Computed values

r2SCAN meta-GGA gives Ra2ZnF6 (space group No. 139) a volume of 16.0 Å³/atom.
r²SCAN+U shifted to the HSE06 gap gives MnCr(PO4)2 (space group No. 11) a refractive index at long wavelengths of 1.87, an electronic permittivity of 3.50, a refractive index at 589 nm of 1.93, a birefringence at long wavelengths of 0.167, a birefringence at 589 nm of 0.219 and a Abbe number of 15.